CsOsF6 (R-3), +3% uniaxial strain along [1-100] / GGA-PBEsol / maximum spin magnetic moment on a single atom 1.588 Bohr magnetons
In₃Al₃As₃N₂Sb (Cm, no. 8) / HISS+SOC / calculated Eg 0.00 eV
ordered AuSI₀.₇₅Br₀.₂₅ (P1, no. 1) / optB88-vdW / heat of formation -0.24 eV per atom
Mg₄NbS₃O₂ (Cm, no. 8) / HSE06 hybrid DFT / calculated Eg 0.00 eV
rock salt indium(II) selenide, uniaxial [001] strain of +1% / PET-OMAD-S (machine-learned potential) / ΔE vs. the undeformed cell 0.468 meV/atom / uniaxial stress (+ tensile, − compressive) 0.599 GPa
Ca2Co3Au (R-3m), +1% biaxial strain in the (10-10) plane / r2SCAN meta-GGA / wavenumber of the lowest-lying optical phonon at the Brillouin zone centre (negative if imaginary) 107.6 cm⁻¹
sodium hydroselenide (R-3m, no. 166) / MACE-MPA-0 (machine-learned potential) (remark: without LO-TO splitting) / ω_max(Γ) 2381 cm⁻¹
CaPd₂GeSi (I4mm, no. 107) / BLYP / mean atomic volume 19.6 A^3/atom
LiHf₂Ti intermetallic (P4/mmm, no. 123) / MACE-MPA-0 (machine-learned potential) / isotropic shear modulus μ (Hill approximation) 29.35 GPa / VRH-averaged elastic modulus E 76.31 GPa / second-order elastic constant C11 150.4 GPa / second-order elastic constant C12 14.72 GPa / second-order elastic constant C13 46.16 GPa / second-order elastic constant C33 73.92 GPa
Ba₂CdO₃ (barium cadmium oxide) (Immm, no. 71) / SevenNet-0 (machine-learned potential) / wavenumber of the lowest-lying optical phonon at the Brillouin zone centre (negative if imaginary) -116.4 cm⁻¹
AsP₇ (P1, no. 1) / vdW-DF2 / mean atomic volume 23.4 A^3/atom
RhTeS₂ (C2/m, no. 12), ε_biax = +2.4% in the (001) plane / GGA-PBEsol (remark: without LO-TO splitting) / ω_max(Γ) 354 cm⁻¹
L10 AuCu (P4/mmm) / WC / electronic density of states near the Fermi level (within about 0.2 eV) 0.291 states/eV per atom
Ti3TaN (Pm-3m) / HSE06 hybrid DFT / calculated Eg 0.00 eV
ordered BeZnSe₀.₅Te₁.₅ (Cm, no. 8) / PET-MAD-S 1.6 (machine-learned potential) / mean atomic volume 24.0 A^3/atom
HfSn2O6 (P-31m), -1.2% uniaxial strain along [0001] / r2SCAN meta-GGA / static k value 15.9